{"compound": "Y5HfP6 (yttrium hafnium phosphide)", "space_group": "C2/m", "system": "(010)-oriented surface, 17.6 Å film", "method": "GGA-PBEsol", "average DOS within approximately ±0.2 eV of the Fermi level [states/eV per atom]": 0.192}
{"compound": "Na6CdGe2 (sodium cadmium germanide)", "space_group": "C2/m", "system": "Va_Cd^{×} defect, 36-atom cell", "method": "MS-B86bl", "average DOS within approximately ±0.4 eV of the Fermi level [states/eV per atom]": 0.337}
{"compound": "CdO (cadmium oxide)", "space_group": "Fm-3m", "system": "As_Cd defect, 1 in 16", "method": "r2SCAN meta-GGA", "unit-cell parameter a [Å]": 4.736, "⟨d⟩ from the doped site to its 6 NNs [Å]": 2.295, "lattice volume change on a per-atom basis [%]": 1.901}
{"compound": "intermetallic WMn2Ga", "space_group": "P4/mmm", "system": "(110)-oriented surface, 4.2 Å film", "method": "GGA-PBEsol", "surface energy [J m-2]": 2.16}
{"compound": "intermetallic Y3Ag8", "system": "slab model of the (001) surface, about 11 Å thick ({210} on the underlying cubic axes), with Li for the outermost Ag", "method": "HSE06 hybrid DFT", "average DOS within approximately ±0.2 eV of the Fermi level [states/eV per atom]": 0.387}
{"compound": "Hf2GaBi3", "space_group": "P-4m2", "method": "r2SCAN meta-GGA", "average DOS within approximately ±0.4 eV of the Fermi level [states/eV per atom]": 0.413}
{"compound": "BaAlGeF", "space_group": "P4/nmm", "system": "Ba_i^{×} defect, 32-atom cell, from the pure elements", "method": "r2SCAN meta-GGA", "remark": "doubtful", "E_form [eV]": 3.31}
{"compound": "TaMoSi (tantalum molybdenum silicide)", "space_group": "P-62m", "system": "As_Si defect (6-fold site), 1 in 9", "method": "HSE06 hybrid DFT", "average DOS within approximately ±0.4 eV of the Fermi level [states/eV per atom]": 0.221}
{"compound": "Sc3CAs", "space_group": "Cmcm", "system": "La substituting for Sc (14-fold site), 16.7% La", "method": "optPBE-vdW", "average DOS within approximately ±0.4 eV of the Fermi level [states/eV per atom]": 0.812}
{"compound": "SrHfO3", "space_group": "Cmcm", "system": "Rh substituting for Sr (4-fold site), 1 in 8", "method": "N12", "theoretical occupied-unoccupied gap [eV]": 0.466}
{"compound": "intermetallic La2In", "space_group": "Pnma", "system": "(001)-oriented surface, 19.5 Å film", "method": "HSE12", "remark": "doubtful: the cells may differ in a second way, such as a distortion that only some of them made, so their differences needn't come from the stated change", "average DOS within approximately ±0.2 eV of the Fermi level [states/eV per atom]": 0.621}
{"compound": "Ba2ZnSi2O7", "space_group": "C2/c", "system": "S substituting for O (site 4 of 4), 1 in 14", "method": "r2SCAN meta-GGA", "theoretical largest Eg near the Fermi energy [eV]": 4.285, "theoretical occupied-unoccupied gap [eV]": 4.285}
{"compound": "L12 VRh3", "method": "TM", "average DOS within approximately ±0.4 eV of the Fermi level [states/eV per atom]": 0.720}
{"compound": "BaTiV2O8 (barium titanium vanadium oxide)", "space_group": "C2/m", "system": "P_O defect (site 1 of 3), 1 in 32", "method": "r2SCAN meta-GGA", "net magnetic moment of the simulation cell (spin only) [Bohr magnetons]": 0.998, "highest spin moment of any atom [Bohr magnetons]": 0.185}
{"compound": "HfZrCTe", "space_group": "P-3m1", "system": "neutral Te-on-Hf antisite, 32-atom cell, from the pure elements", "method": "OFR2", "remark": "doubtful: it includes the strain energy of another functional's geometry", "E_form [eV]": 5.55}
{"compound": "La3Fe2N3P2", "space_group": "I4/mmm", "system": "(100)-oriented surface, 5.6 Å film", "method": "r2SCAN meta-GGA", "remark": "doubtful: the cells may differ in a second way, such as a distortion that only some of them made, so their differences needn't come from the stated change", "geometric slab thickness excluding atomic radii [Å]": 3.890}
{"compound": "Pt3Al", "space_group": "I4/mcm", "system": "Pd substituting for Al, 1 in 8", "method": "r2SCAN meta-GGA", "ΔE_sub [eV]": 3.53}
{"compound": "InGa4P4Sb", "space_group": "Imm2", "system": "(100)-oriented surface, 6.0 Å film", "method": "HISS", "EA [eV]": 4.60}
{"compound": "Cr2B", "space_group": "I4/mcm", "method": "PBEsol+DMFT", "largest screened d-shell local moment in the paramagnetic phase [Bohr magnetons]": 0.238, "maximum equal-time d-shell moment [Bohr magnetons]": 1.937}
{"compound": "intermetallic Hf2IrPd", "space_group": "Cmcm", "method": "r2SCAN meta-GGA", "average DOS within approximately ±0.2 eV of the Fermi level [states/eV per atom]": 0.610}
{"compound": "intermetallic YNi4Sn6", "space_group": "I-42m", "system": "(100)-oriented surface, 10.1 Å film", "method": "HSE06 hybrid DFT", "average DOS within approximately ±0.2 eV of the Fermi level [states/eV per atom]": 0.336}
{"compound": "SrO3", "space_group": "Aea2", "system": "(100) surface, 8.8 Å film", "method": "r2SCAN meta-GGA", "surface energy [J m-2]": 0.56}
{"compound": "intermetallic Sr2Pt2Al3", "space_group": "C2/m", "system": "(001)-oriented surface, 19.4 Å film", "method": "HISS", "work function [eV]": 3.23}
{"compound": "V16ON", "space_group": "Cmmm", "method": "r2SCAN meta-GGA", "mean atomic volume [Å³/atom]": 12.4}